First-principles data

Within DD-r2SCANH, GeSi3O8 (space group Cmmm) is found to have a calculated smallest valence-to-conduction band gap at the same k-point of 7.686 eV.

Within LDA, Hf₂PtNiGe₂ (space group R3m, rhombohedral) is found to have a calculated smallest valence-to-conduction band gap at the same k-point of 1.278 eV.